Relaxed structures from a DFT study of the etch step (*O)2SiF2 + HF(g) + NH3(g) → (*O)SiF3 + *OH + NH3(g) (HF breaking the Si-O back bond, with NH3 as the proton's relay; once the site has reacted with 1 HF) on amorphous SiO2 with 1.4 free OH per nm²

They can include metastable forms, forms that only their symmetry keeps from distorting, and reference structures, such as a clean host or a free molecule. Many lattices were held, and may come from another functional. Learned potentials proposed many of the starting structures, and made any amorphous part.

A slab (3 F, 9 H, 57 O and 29 Si atoms), relaxed in r2SCAN+rVV10 with the first 34 atoms held:
98
Lattice="12.0481 0 0 -0.1842 12.0409 0 0 0 27.5" pbc="T T F"
H 6.495 8.504 6
H 1.397 2.37 6.221
H 5.891 4.253 6.189
H 11.44 11.547 6.235
O 0.269 11.591 6.618
O 0.771 2.226 6.933
O 8.161 3.645 7.092
H 10.633 4.226 7.212
Si 6.606 3.958 7.436
Si 6.571 8.685 7.449
Si 0.771 0.764 7.654
O 7.192 10.182 7.743
H 2.94 4.14 7.884
Si 9.444 3.98 8.027
O 5.941 2.668 8.148
O 7.549 7.546 8.092
O 5.076 8.57 8.086
O 2.237 0.405 8.21
O 6.488 5.182 8.481
O 9.145 0.083 8.704
O 11.695 0.874 8.784
O 9.067 5.368 8.81
O 3.884 10.753 8.875
O 9.703 2.679 8.951
Si 7.654 6.183 8.968
Si 7.948 10.878 9
Si 3.326 0.06 9.347
Si 10.2 1.178 9.301
Si 4.285 9.267 9.312
O 8.806 9.659 9.647
O 2.968 8.441 9.835
O 6.863 11.426 10.101
O 5.329 9.28 10.562
O 2.308 11.819 10.685
Si 3.047 4.29 9.372
O 3.11 5.884 9.54
O 4.467 1.137 9.633
Si 5.362 2.456 9.62
O 4.42 3.692 10.03
O 1.819 3.661 10.233
O 6.698 2.317 10.514
O 7.341 6.402 10.549
Si 2.891 7.041 10.618
O 10.333 1.049 10.885
O 1.462 6.895 11.319
Si 9.114 9.457 11.266
O 9.069 3.2 11.596
O 11.734 3.164 11.648
Si 1.286 3.355 11.747
O 4.142 7.089 11.66
O 10.556 10.03 11.688
Si 7.039 11.53 11.702
Si 7.66 2.455 11.77
O 8.989 7.914 11.786
Si 10.422 2.305 11.926
Si 5.029 8.424 11.934
Si 7.663 6.977 12.026
Si 1.961 0.303 12.143
O 7.962 10.275 12.077
O 8.108 0.858 12.191
O 1.968 1.947 12.235
H 10.78 6.807 12.525
O 6.438 7.926 12.547
O 0.265 11.84 12.45
O 11.337 6.022 12.597
O 5.711 11.782 12.578
O 1.526 4.674 12.704
Si 0.892 6.204 12.68
O 4.216 9.38 12.917
O 6.801 3.029 12.968
Si 11.216 10.764 13
O 7.841 5.851 13.18
O 2.791 11.689 13.231
O 10.293 1.674 13.374
O 0 9.629 13.806
Si 9.069 0.622 13.928
O 1.318 7.255 13.857
Si 3.54 10.433 13.938
O 9.979 11.382 13.888
Si 5.942 11.996 14.237
O 7.533 11.664 14.397
Si 7.007 2.639 14.544
Si 1.076 8.694 14.591
H 6.198 7.409 14.669
F 10.148 7.713 14.671
O 5.87 1.481 14.783
O 8.434 1.923 14.807
Si 7.447 5.58 14.771
O 2.452 9.563 14.759
O 4.774 11.035 14.842
O 6.897 4.102 15.206
O 6.317 6.635 15.228
O 8.822 5.73 15.614
F 11.401 5.695 15.685
Si 10.137 6.608 15.8
O 0.53 8.301 16.064
H 0.398 8.997 16.711
F 10.112 7.309 17.199

A slab (3 F, 9 H, 57 O and 29 Si atoms), relaxed in r2SCAN+rVV10 with the first 34 atoms held:
98
Lattice="12.0481 0 0 -0.1842 12.0409 0 0 0 27.5" pbc="T T F"
H 6.495 8.504 6
H 1.397 2.37 6.221
H 5.891 4.253 6.189
H 11.44 11.547 6.236
O 0.269 11.59 6.618
O 0.771 2.226 6.933
O 8.161 3.645 7.092
H 10.634 4.226 7.212
Si 6.606 3.958 7.436
Si 6.571 8.685 7.449
Si 0.771 0.764 7.654
O 7.192 10.182 7.744
H 2.94 4.14 7.884
Si 9.444 3.98 8.027
O 5.941 2.668 8.148
O 7.549 7.546 8.092
O 5.076 8.57 8.086
O 2.237 0.405 8.21
O 6.488 5.182 8.481
O 9.145 0.083 8.704
O 11.695 0.874 8.784
O 9.067 5.368 8.81
O 3.884 10.753 8.875
O 9.703 2.679 8.951
Si 7.654 6.183 8.968
Si 7.948 10.878 9
Si 3.326 0.06 9.346
Si 10.2 1.178 9.301
Si 4.285 9.267 9.312
O 8.806 9.659 9.647
O 2.968 8.441 9.835
O 6.863 11.426 10.101
O 5.329 9.28 10.562
O 2.308 11.819 10.685
Si 2.95 4.299 9.367
O 4.476 1.146 9.644
Si 5.322 2.511 9.625
O 3.006 5.888 9.577
O 4.316 3.704 10.002
O 1.716 3.648 10.221
O 7.36 6.403 10.546
O 6.577 2.629 10.628
Si 2.859 7.062 10.65
O 10.457 1.083 10.876
Si 9.104 9.496 11.289
O 1.447 6.939 11.397
O 9.117 3.247 11.543
O 4.127 7.107 11.689
Si 7.068 11.598 11.682
Si 7.694 2.494 11.755
Si 1.301 3.358 11.779
O 8.987 7.954 11.787
O 10.51 10.12 11.789
O 8.106 0.922 11.869
Si 10.41 2.305 11.927
O 11.726 3.229 11.855
Si 5.051 8.44 11.943
Si 7.696 6.992 12.015
O 7.94 10.307 12.083
Si 2.003 0.293 12.163
O 1.976 1.939 12.229
H 11 5.35 12.504
O 6.441 7.893 12.538
O 0.326 11.811 12.539
O 5.77 11.874 12.614
O 1.656 4.679 12.695
Si 0.996 6.209 12.785
O 11.44 6.097 12.921
O 4.278 9.416 12.932
Si 11.291 10.725 13.097
O 7.127 2.94 13.169
O 7.866 5.84 13.158
O 2.871 11.717 13.235
O 10.191 1.637 13.358
H 5.009 5.897 13.403
O 0.062 9.511 13.783
O 1.489 7.232 13.95
Si 3.622 10.469 13.964
O 5.389 5.41 14.141
Si 9.274 0.571 14.231
O 10.202 11.381 14.168
Si 6.229 0.007 14.252
O 7.668 11.722 14.295
Si 6.957 5.484 14.501
Si 7.312 2.584 14.749
Si 1.177 8.691 14.652
O 2.528 9.603 14.784
O 6.098 1.485 14.948
O 4.871 11.086 14.85
O 8.681 1.804 15.206
O 7.28 4.097 15.332
O 7.29 6.659 15.573
F 9.713 7.634 15.755
F 7.722 9.204 15.807
Si 8.209 7.774 16.22
O 0.663 8.472 16.163
H 11.853 8.051 16.275
F 8.197 7.678 17.781

A slab (3 F, 9 H, 57 O and 29 Si atoms), relaxed in r2SCAN+rVV10 with the first 34 atoms held:
98
Lattice="12.0481 0 0 -0.1842 12.0409 0 0 0 27.5" pbc="T T F"
H 6.495 8.504 6
H 1.397 2.37 6.221
H 5.891 4.253 6.189
H 11.44 11.547 6.235
O 0.269 11.591 6.618
O 0.771 2.226 6.933
O 8.161 3.645 7.092
H 10.633 4.226 7.212
Si 6.606 3.958 7.436
Si 6.571 8.685 7.449
Si 0.771 0.764 7.654
O 7.192 10.182 7.743
H 2.94 4.14 7.884
Si 9.444 3.98 8.027
O 5.941 2.668 8.148
O 7.549 7.546 8.092
O 5.076 8.57 8.086
O 2.237 0.405 8.21
O 6.488 5.182 8.481
O 9.145 0.083 8.704
O 11.695 0.874 8.784
O 9.067 5.368 8.81
O 3.884 10.753 8.875
O 9.703 2.679 8.951
Si 7.654 6.183 8.968
Si 7.948 10.878 9
Si 3.326 0.06 9.347
Si 10.2 1.178 9.301
Si 4.285 9.267 9.312
O 8.806 9.659 9.647
O 2.968 8.441 9.835
O 6.863 11.426 10.101
O 5.329 9.28 10.562
O 2.308 11.819 10.685
Si 3.038 4.283 9.374
O 4.469 1.139 9.635
Si 5.367 2.46 9.626
O 3.085 5.878 9.563
O 4.412 3.693 10.028
O 1.807 3.645 10.23
O 6.696 2.355 10.534
O 7.317 6.417 10.533
Si 2.862 7.048 10.623
O 10.398 1.073 10.881
O 1.42 6.875 11.329
Si 9.117 9.442 11.269
O 9.099 3.192 11.594
O 4.099 7.106 11.693
O 10.563 10.012 11.694
Si 7.062 11.536 11.701
Si 7.689 2.445 11.777
O 11.752 3.227 11.754
Si 1.319 3.35 11.761
O 8.962 7.909 11.789
Si 10.449 2.307 11.944
Si 5.011 8.455 11.945
Si 7.63 6.992 12.016
O 7.977 10.278 12.074
Si 1.981 0.286 12.156
O 8.14 0.852 12.154
O 1.964 1.93 12.237
O 6.409 7.942 12.529
O 0.307 11.777 12.484
O 5.743 11.789 12.593
O 1.67 4.667 12.702
Si 1.077 6.209 12.77
O 4.175 9.409 12.904
O 6.873 2.992 13.013
O 11.518 6.085 13.034
Si 11.247 10.703 13.016
O 7.721 5.832 13.145
H 4.82 5.886 13.203
O 2.838 11.727 13.243
O 10.329 1.624 13.368
O 0.021 9.523 13.786
O 5.168 5.357 13.928
O 1.618 7.282 13.868
O 10.039 11.337 13.928
Si 9.132 0.58 13.968
Si 3.571 10.468 13.962
F 9.916 4.393 14.208
Si 5.995 11.992 14.249
Si 6.695 5.507 14.432
Si 10.756 5.697 14.388
O 7.586 11.638 14.382
Si 7.101 2.618 14.592
Si 1.159 8.697 14.602
O 5.952 1.464 14.829
O 2.473 9.637 14.81
O 8.513 1.872 14.864
F 9.809 6.852 14.872
O 4.823 11.036 14.852
O 7.018 4.096 15.234
F 11.798 5.422 15.535
O 6.829 6.713 15.5
H 7.705 7.054 15.693
O 0.49 8.325 16.023
H 0.865 7.597 16.524
